Computed values

HSE06 run on Mn2O(PO4) in C2/c finished: volume = 11.5 Å³ per atom
r2SCAN+rVV10 run on cubic vanadium rhenium chloride (VReCl6) in Fm-3m, No. 225 finished: volume = 27.5 Å³ per atom
r2SCAN run on Sr(BrO3)2 in Cc finished: volume = 15.9 Å³ per atom
r2SCAN run on tetragonal titanium diarsenide in P4/nmm, No. 129 finished: volume = 17.0 Å³ per atom